First-principles data

Task: estimate the DFT (LDA) result for Al-substituted polar orthorhombic Hf$_{0.25}$Zr$_{0.75}$O$_2$ with Al on 6.25% of cation sites and 1.56% of the O sites vacant to compensate it (cell and ions relaxed to zero stress, single Zr$_{23}$Hf$_7$Al$_2$O$_{63}$ SQS cell, single-domain state, 1 along the long axis, 3 along P measured from the fluorite phase) (remark: not checked against measurements).
Answer: piezoelectric coefficient e$_{31}$ -1.26 C/m², piezoelectric coefficient e$_{32}$ -1.79 C/m², piezoelectric coefficient e$_{15}$ -0.27 C/m² and piezoelectric coefficient e$_{24}$ 1.02 C/m²

Task: estimate the DFT-r2SCAN result for polar orthorhombic (Pca21) HfO2 with Ba on 3.12% of the cation sites and Mo on 3.12% of the cation sites (stress-free, one quasi-random Hf30BaMoO64 cell, single domain, axis 1 the long one and 3 along the polarization as counted from fluorite) (remark: not checked against measurements).
Answer: piezoelectric coefficient e$_{31}$ -3.24 C/m², piezoelectric coefficient e$_{32}$ -1.78 C/m², piezoelectric coefficient e$_{15}$ -0.43 C/m² and piezoelectric coefficient e$_{24}$ 0.71 C/m²